First-principles data

With TASK on r2SCAN geometries, we obtain for ZnO (P63mc) with Mo on 6.25% of the Zn sites (2.6×10²¹ cm⁻³) (periodic array of neutral dopants, at the undoped r2SCAN lattice, no spin-orbit coupling) (remark: not checked against measurements; dopant states pin the Fermi level, so the carrier count is an estimate) a computed centre of gravity of the majority-spin impurity band in the band gap above the top of the valence band of 1.79 eV, a computed lowest energy of the dopant-induced majority-spin band in the gap, referenced to the top of the valence band of 1.70 eV, a computed in-gap IB maximum, E_max − Ev (majority spin) of 1.90 eV, a fractional occupancy f of the majority-spin impurity band within the gap of 100 %, a fraction of the majority-spin in-gap impurity band localized on Mo of 75 % and a projection of the spin-up (majority) in-gap impurity band onto the atoms adjacent to Mo of 16 %.

Calculations on 2H-WSe₂ (P63/mmc) substitutionally doped with rhenium to 6.7×10²⁰ cm⁻³ (4.17% of the tungsten sites) (bulk layered crystal, periodic array of neutral dopants, at the undoped r2SCAN+rVV10 lattice, site symmetry mm2, no spin-orbit coupling) with TASK on r2SCAN+rVV10 geometries (remark: not checked against measurements; another form is close in energy, and other methods may prefer it) yield a computed centre of gravity of the majority-spin impurity band in the band gap above the top of the valence band of 0.93 eV, a computed lowest energy of the dopant-induced majority-spin band in the gap, referenced to the top of the valence band of 0.73 eV, a computed in-gap IB maximum, E_max − Ev (majority spin) of 1.03 eV, a fractional occupancy f of the majority-spin impurity band within the gap of 100 %, a fraction of the majority-spin in-gap impurity band localized on Re of 33 % and a projection of the spin-up (majority) in-gap impurity band onto the atoms adjacent to Re of 14 %.

Calculations on diamond (space group Fd-3m) doped with 1.56 at.% substitutional nitrogen on carbon sites (2.8×10²¹ atoms/cm³) (periodic array of neutral dopants, at the undoped r2SCAN lattice, site symmetry 3m, no spin-orbit coupling) with TASK on r2SCAN geometries (remark: not checked against measurements) yield a computed centre of gravity of the majority-spin impurity band in the band gap above the top of the valence band of 2.20 eV, a computed lowest energy of the dopant-induced majority-spin band in the gap, referenced to the top of the valence band of 1.74 eV, a computed in-gap IB maximum, E_max − Ev (majority spin) of 2.37 eV, a fractional occupancy f of the majority-spin impurity band within the gap of 100 %, a fraction of the majority-spin in-gap impurity band localized on N of 27 % and a projection of the spin-up (majority) in-gap impurity band onto the atoms adjacent to N of 47 %.

With LAK on r2SCAN geometries, we obtain for 3C-SiC:B (F-43m, [B] = 1.8×10²¹ cm⁻³, 3.7% of C sites) (periodic array of neutral dopants, at the undoped r2SCAN lattice, no spin-orbit coupling) (remark: not checked against measurements; its carriers are neither clearly free nor bound; the valence band edge is ill-defined) a computed centre of gravity of the majority-spin impurity band in the band gap above the top of the valence band of 0.14 eV, a computed lowest energy of the dopant-induced majority-spin band in the gap, referenced to the top of the valence band of -0.02 eV, a computed in-gap IB maximum, E_max − Ev (majority spin) of 0.35 eV, a fractional occupancy f of the majority-spin impurity band within the gap of 92 %, a fraction of the majority-spin in-gap impurity band localized on B of 17 % and a projection of the spin-up (majority) in-gap impurity band onto the atoms adjacent to B of 17 %.

Calculations on R3m InGaZnO₄ with 25% of the In atoms replaced by W (3.1×10²¹ cm⁻³) (crystal with Ga and Zn in separate layers, periodic array of neutral dopants, at the undoped r2SCAN lattice, no spin-orbit coupling) with TASK on r2SCAN geometries (remark: not checked against measurements; dopant states pin the Fermi level, so the carrier count is an estimate) yield a computed centre of gravity of the majority-spin impurity band in the band gap above the top of the valence band of 2.84 eV, a computed lowest energy of the dopant-induced majority-spin band in the gap, referenced to the top of the valence band of 2.48 eV, a computed in-gap IB maximum, E_max − Ev (majority spin) of 3.03 eV, a fractional occupancy f of the majority-spin impurity band within the gap of 100 %, a fraction of the majority-spin in-gap impurity band localized on W of 78 % and a projection of the spin-up (majority) in-gap impurity band onto the atoms adjacent to W of 9 %.

With LAK on r2SCAN geometries, we obtain for the P42/mnm phase of SnO₂ containing 1.1×10²¹ bismuth atoms per cm³ in place of 4.17% of its tin atoms (periodic array of neutral dopants, at the undoped r2SCAN lattice, no spin-orbit coupling) (remark: not checked against measurements; its carriers are neither clearly free nor bound) a computed centre of gravity of the majority-spin impurity band in the band gap above the top of the valence band of 1.43 eV, a computed lowest energy of the dopant-induced majority-spin band in the gap, referenced to the top of the valence band of 1.12 eV, a computed in-gap IB maximum, E_max − Ev (majority spin) of 1.51 eV, a fractional occupancy f of the majority-spin impurity band within the gap of 100 %, a fraction of the majority-spin in-gap impurity band localized on Bi of 31 % and a projection of the spin-up (majority) in-gap impurity band onto the atoms adjacent to Bi of 49 %.

Calculations on 2H-MoSe₂ (P63/mmc) substitutionally doped with rhenium to 3.2×10²⁰ cm⁻³ (2% of the molybdenum sites) (bulk layered crystal, periodic array of neutral dopants, at the undoped r2SCAN+rVV10 lattice, no spin-orbit coupling) with TASK on r2SCAN+rVV10 geometries (remark: not checked against measurements; its carriers are neither clearly free nor bound) yield a computed centre of gravity of the majority-spin impurity band in the band gap above the top of the valence band of 1.17 eV, a computed lowest energy of the dopant-induced majority-spin band in the gap, referenced to the top of the valence band of 1.11 eV, a computed in-gap IB maximum, E_max − Ev (majority spin) of 1.22 eV, a fractional occupancy f of the majority-spin impurity band within the gap of 68 %, a fraction of the majority-spin in-gap impurity band localized on Re of 22 % and a projection of the spin-up (majority) in-gap impurity band onto the atoms adjacent to Re of 6 %.

Calculations on heavily Ge-doped GaN (P6₃mc) at a doping level of 6.1×10²⁰ cm⁻³ (1.39% of N replaced) (periodic array of neutral dopants, at the undoped r2SCAN lattice, no spin-orbit coupling) with LAK on r2SCAN geometries (remark: not checked against measurements) yield a computed centre of gravity of the majority-spin impurity band in the band gap above the top of the valence band of 0.75 eV, a computed lowest energy of the dopant-induced majority-spin band in the gap, referenced to the top of the valence band of 0.65 eV, a computed in-gap IB maximum, E_max − Ev (majority spin) of 0.81 eV, a fractional occupancy f of the majority-spin impurity band within the gap of 100 %, a fraction of the majority-spin in-gap impurity band localized on Ge of 29 % and a projection of the spin-up (majority) in-gap impurity band onto the atoms adjacent to Ge of 23 %.

With TASK on r2SCAN geometries, we obtain for heavily doped InP (F-43m) with 3.12% substitution of P by O ([O] = 6.1×10²⁰ cm⁻³) (periodic array of neutral dopants, at the undoped r2SCAN+rVV10 lattice, no spin-orbit coupling) (remark: not checked against measurements; its carriers are neither clearly free nor bound) a computed centre of gravity of the majority-spin impurity band in the band gap above the top of the valence band of 1.24 eV, a computed lowest energy of the dopant-induced majority-spin band in the gap, referenced to the top of the valence band of 0.74 eV, a computed in-gap IB maximum, E_max − Ev (majority spin) of 1.35 eV, a fractional occupancy f of the majority-spin impurity band within the gap of 96 %, a fraction of the majority-spin in-gap impurity band localized on O of 8 % and a projection of the spin-up (majority) in-gap impurity band onto the atoms adjacent to O of 35 %.

With LAK on r2SCAN geometries, we obtain for 4H-SiC (P63mc) with Bi on 1.56% of the Si sites (7.6×10²⁰ cm⁻³) (periodic array of neutral dopants, site beside 4 C (quasi-cubic), at the undoped r2SCAN lattice, site symmetry 3m, no spin-orbit coupling) (remark: not checked against measurements; another form is close in energy, and other methods may prefer it) a computed centre of gravity of the majority-spin impurity band in the band gap above the top of the valence band of 2.77 eV, a computed lowest energy of the dopant-induced majority-spin band in the gap, referenced to the top of the valence band of 2.36 eV, a computed in-gap IB maximum, E_max − Ev (majority spin) of 2.97 eV, a fractional occupancy f of the majority-spin impurity band within the gap of 77 %, a fraction of the majority-spin in-gap impurity band localized on Bi of 31 % and a projection of the spin-up (majority) in-gap impurity band onto the atoms adjacent to Bi of 39 %.

With LAK on r2SCAN geometries, we obtain for C-doped GaAs (F-43m, 6.25% of Ga sites substituted, 1.4×10²¹ cm⁻³) (periodic array of neutral dopants, at the undoped r2SCAN lattice, no spin-orbit coupling) (remark: not checked against measurements; its carriers are neither clearly free nor bound) a computed centre of gravity of the majority-spin impurity band in the band gap above the top of the valence band of 1.20 eV, a computed lowest energy of the dopant-induced majority-spin band in the gap, referenced to the top of the valence band of 0.51 eV, a computed in-gap IB maximum, E_max − Ev (majority spin) of 1.38 eV, a fractional occupancy f of the majority-spin impurity band within the gap of 65 %, a fraction of the majority-spin in-gap impurity band localized on C of 18 % and a projection of the spin-up (majority) in-gap impurity band onto the atoms adjacent to C of 34 %.